Simulation summary

r2SCAN+SOC gives P substituting for Te (site 1 of 4) in PtSTe (Pm) (1 in 8) a density of electronic states g(E) within roughly 0.4 eV on either side of the Fermi level of 0.249 states/eV per atom. r2SCAN+SOC predicts that the (100) surface of LaIrPdGa2 (P4/nmm) (6.4 Å film) has a surface energy per unit area of 1.23 J/m².